Simulation summary

With r²SCAN+rVV10 shifted to the HSE06 gap, we obtain for AgHgSI [#19] a static refractive index n(0) of 2.40, an optical dielectric constant of 5.76, an index of refraction n for 589 nm light of 2.57, a Δn(λ → ∞) of 0.196, a birefringence (λ = 589 nm) of 0.233 and a direct absorption edge (α = 1 μm⁻¹) of 2.61 eV.
With r²SCAN+rVV10 shifted to the HSE06 gap, we obtain for (O2)Bi2F6 [Cmce] a static refractive index n(0) of 1.69, an optical dielectric constant of 2.87, an index of refraction n for 589 nm light of 1.72, a Δn(λ → ∞) of 0.099, a birefringence (λ = 589 nm) of 0.106 and an Abbe value of 33.